## Y6CoNiTe2 in Pm, #6
MACE-MPA-0 (machine-learned potential) results
speed of sound (shear waves, polycrystal): 2.086 km/s
Debye temperature from elastic wave velocities: 233.5 K

## Cr2AlB2 MAB phase (1 0 0) surface, film 5.8 angstroms in thickness
DFT-PBEsol results
electronic density of states near the Fermi level (within about 0.2 eV): 0.529 states/eV per atom
spin polarisation near the Fermi level: 50.70 %
largest single-site spin moment (m_max): 1.817 Bohr magnetons

## Y2NiSi2 in C2/m, #12
PET-OMat-S (machine-learned potential) results
arithmetic mean of the Voigt and Reuss shear moduli: 59.70 GPa
aggregate Young's modulus Y (VRH): 148.5 GPa
Voigt-Reuss-Hill Poisson ratio ν_VRH: 0.244
polycrystalline P-wave velocity: 5.864 km/s
speed of sound (shear waves, polycrystal): 3.414 km/s
Debye temperature from elastic wave velocities: 422.8 K

## TaNbWVS8 in Pmm2, #25
SevenNet-l3i5 (machine-learned potential) results
remark: doubtful: it includes the strain energy of another functional's geometry
E_f: -0.92 eV atom⁻¹

## ScNb2Si2 (1 0 0) surface in P4/mbm, #127, film 17.1 angstroms in thickness
DFT (LDA) results
electronic density of states near the Fermi level (within about 0.2 eV): 0.726 states/eV per atom

## TiV2Mn in Immm, #71
DFT-HSE06 results
mean atomic volume: 13.0 Å3/atom

## Ag2In3 in C2/m, (100) surface, 4.5 Å film
DFT-r2SCAN results
mean nearest-neighbour distance: 2.913 Å
film thickness measured between the outermost atomic centers: 3.418 Å
shortest nearest-neighbor distance: 2.905 Å

## Y4SiSeS2 in P2/m, #10, Zr substitutional on Y (ZrY) (next to 3 S, 1 Se and 2 Si), 1 of 16 replaced
PET-OMAD-S (machine-learned potential) results
substitutional energy: 0.92 eV